First-principles data

compound & space group & theory & result \\
\hline
LuS & F-43m & DFT (PBEsol) & mass density 6.730 g/cm3; mean nearest-neighbour (NN) spacing 2.550 Å; lattice constant a 5.890 Å; minimum Lu–neighbor distance d_min 2.550 Å \\
Au2TeO3 & Pma2 & rev-vdW-DF2 & mass density 9.256 g/cm3; mean nearest-neighbour (NN) spacing 2.000 Å; lattice constant a 9.579 Å; b 5.989 Å; lattice parameter c 3.562 Å; mean distance between the gold site and the 6 closest atoms 2.719 Å \\